Computed values

1. gas-phase bond fission of CH2FO yielding CH2F + O, parent molecule: fluoromethoxy radical: ωB97M-V//ωB97X-D3(BJ) (remark: not checked against measurements) ΔE_diss(0 K) 4.44 eV
2. free pair of neutral boron and thallium atoms, lowest electronic state found, relative to the separated-atom limit: scalar-relativistic ωB97M-V (remark: not checked against measurements; lacks spin-orbit coupling, which matters here) interatomic potential at 1.4 Å 8.843 eV, interatomic potential at 1.5 Å 5.230 eV, interatomic potential at 1.6 Å 2.805 eV, interatomic potential at 1.8 Å 0.139 eV, interatomic potential at 2 Å -0.931 eV
3. 2×1-reconstructed Si(100) slab with both atoms of every dimer singly H-terminated, surface Si atom (bonded to 3 Si, and to Si of the adsorbate; level with the adsorbate-free surface's top heavy atom) beside the adsorbed product of the step Si-H* + SiCl4 → Si-SiCl3* + HCl, areal coverage of 0.85 per square nanometer: r²SCAN+rVV10 (remark: the product may have lower forms) minimum bond distance r_min(Si–Si) 2.36 Å, longest Si-Si bond distance 2.41 Å, length of the Si–Si bond to the adsorbate 2.32 Å
4. amorphous phase of In-Ga-Zn-O with 4:2:3 cation stoichiometry, In atom (bonded to 5 O; 3.67 Å from the defect) at an O vacancy holding one H (charge -1; as H on metal; the missing O was bonded to 3 In and 1 Zn; nearest metals In at 1.9 Å, In at 2.2 Å, In at 2.2 Å, In at 2.4 Å and Zn at 2.9 Å): HSE06 on r²SCAN geometries (remark: such values missed their lab check, which had only other elements; a learned potential made the glass; it may ionize in a larger cell; metals trap two of the electrons, and in HSE06 such forms are almost never as stable as charge +1) ¹¹⁵In C_Q -82 MHz
5. amorphous InGaZnO4 with 6.9 OH per nm², surface Zn atom (bonded to 4 O, and to O of the adsorbate; 2.5 Å below the adsorbate-free surface's top heavy atom) beside reacted CO2 (turned into CHO3 (with OH from the slab, on In and Zn)), coverage 0.86 per nm²: r²SCAN ΔSCF on r²SCAN+rVV10 geometries (remark: its lab check passed, but had no case like this; one small patch, and a learned potential made the glass; the surface is metastable, as it has a lower form; its calibration, in a metal, may not carry over; other products may be lower) EB(Zn 2p3/2) (adsorbate-free surface E_vac = 0, calibrated to one experimental line) 1026.00 eV
6. O atom in an interstitial site of the asymmetric 64° (8 -9 1 12)/(3 2 -5 -18) GB in hcp Ru, stability rank 12 (of 159 sites, from the most stable down) by ML interatomic potential, 0.8 solute atoms per nm² of area: PBEsol + Landauer transport (remark: the same calculation in r2SCAN missed its lab check on pure metals' clean boundaries; the solute changed the boundary's structure) excess specific resistance relative to the clean boundary 0.052 fΩ m², ASR (area-specific resistance) 0.744 fΩ m², mean electron reflection probability for incidence from the (8 -9 1 12) grain 55.2 %, mean electron reflection probability for incidence from the (3 2 -5 -18) grain 57.0 %, Landauer G/A 0.7541 ×10¹⁵ S/m²
7. a-SiO2 (4.1 OH/nm²), MoOCl4 adsorbed, simulation cell cross-section 1.45 nm²: HSE06-D3(BJ)//r²SCAN+rVV10 (remark: not checked against measurements; one patch of a glass that a learned potential made; the slab has a lower form) molecular adsorption energy (negative if bound) -0.97 eV
8. α-AlF3(01-12) with one added AlF3 unit, ligand transfer F* + AlCl(CH3)2 → CH3* + AlFCl(CH3), which hands CH3 to the added Al atom (originally bonded to 5 F; already with 2 CH3 in place of as many F), 1.92 nm² cell: RPBE//r²SCAN+rVV10 (remark: r2SCAN+rVV10 missed its lab check on barriers; a higher saddle may lie on the way; other bonds change too) ETS − E_products(ads) 1.45 eV, effective activation energy Ea,eff (largest uphill climb from any state to a later one, desorption included) 1.95 eV